First-principles data

Compound  Space group  System  Method  Result
LiCoAl2  Fm-3m, No. 225  -  r2SCAN  density 4.05 g/cm³; cohesive energy 3.68 eV/atom; states at Fermi level 0.54 per eV per atom
Lu2NbO5(OH)  P2, No. 3  treated as non-magnetic  r2SCAN  density 7.99 g/cm³; cohesive energy 6.61 eV/atom